Simulation summary

formula	symmetry	system	functional	remark	result
Sr2HfZrSb4	P2/m	-	DFT (PBEsol)	-	volume per atom 29.0 Å^3/atom
GaRuMnNb	F$\bar{4}$3m, cubic	under biaxial strain of -4.5% in the (001) plane, other dimensions fixed	MACE-MPA-0 (machine-learned potential)	-	strain energy per atom 102.4 meV per atom; direction-averaged in-plane stress σ$_{ip}$ (positive for tension) -27.93 GPa
La2Co2Ge	R-3m	-	r2SCAN+rVV10	-	volume per atom 23.8 Å^3/atom
NiPdFePt	P2/m, monoclinic	-	HISS	-	density of states within about 0.2 eV of the Fermi energy 0.306 states/eV per atom; spin polarization P close to the Fermi level -19.44 %; highest spin magnetic moment among all atomic sites 3.583 Bohr magnetons
Bi$_{4}$Ag$_{3}$La$_{3}$	I$\bar{4}$3d, cubic	-	MACE-MPA-0 (machine-learned potential)	-	Voigt–Reuss–Hill shear modulus 28.85 GPa; Young's modulus (Voigt–Reuss–Hill average) 73.51 GPa; stiffness matrix element C11 90.05 GPa; stiffness matrix element C12 36.29 GPa; stiffness matrix element C44 30.24 GPa; polycrystalline Poisson's ratio ν (Hill average) 0.274
CoIr$_{2}$Zr	P4/mmm, tetragonal	under biaxial strain of -3.6% in the (100) plane, other dimensions fixed	DFT (PBEsol)	doubtful: the average over energy may be far from the value at the Fermi level itself, and can even change the other way	density of states within about 0.2 eV of the Fermi energy 0.788 states/eV per atom
Al$_{4}$SnFe$_{7}$	P$\bar{3}$m1, trigonal	-	DFT (PBEsol)	-	stiffness matrix element C13 68.20 GPa; stiffness matrix element C33 258.2 GPa; stiffness matrix element C44 60.38 GPa; highest spin magnetic moment among all atomic sites 2.242 Bohr magnetons; polycrystalline Poisson's ratio ν (Hill average) 0.286; longitudinal wave speed c$_{L}$ in a polycrystal 5.908 km/s
NbP6O12	R-3	+2.4% biaxial strain in the (0001) plane, other dimensions held	r2SCAN-L	-	calculated electronic band gap 0.00 eV
FeAcO$_{6}$Br	P312, trigonal	in the unit cell of AcFeO$_{6}$I	hybrid DFT (HSE06)	doubtful	calculated electronic band gap 1.09 eV
palmierite-type Nb$_{2}$Ba$_{3}$O$_{8}$	-	-	DFT (PBEsol)	-	m$_{e}$* 0.43 m_0
Cu$_{8}$SF$_{6}$	R$\bar{3}$, rhombohedral	-	DFT (r2SCAN)	-	calculated density 6.027 g/cm³; ⟨d$_{NN}$⟩ 1.987 Å; lattice parameter a 7.857 Å; unit-cell edge length c 10.12 Å; avg. 1NN shell distance (Cu site) 2.178 Å
ordered CdS$_{0.5}$Se$_{0.5}$	P3m1, trigonal	-	DFT (r2SCAN)	-	volume per atom 27.2 Å^3/atom
BiCsCl$_{6}$	R$\bar{3}$m, rhombohedral	in the unit cell of CsSbCl$_{6}$	hybrid DFT (HSE06)	-	calculated lowest direct band-gap energy E$_{dir}$ 1.947 eV
HfAg$_{2}$Rb$_{2}$Se$_{4}$	C222, orthorhombic	in the unit cell of Rb$_{2}$Ag$_{2}$HfS$_{4}$	evGW0@PBEsol	-	calculated electronic band gap 2.87 eV
TiNbN2	P4/mmm	-0.8% biaxial strain in the (001) plane	DFT (r2SCAN)	-	ε$_{zz}$ (z normal to the (001) plane) 0.433 %
Ga$_{2}$Ti$_{6}$C	P4/mmm, tetragonal	-	DFT (r2SCAN)	-	calculated electronic band gap 0.00 eV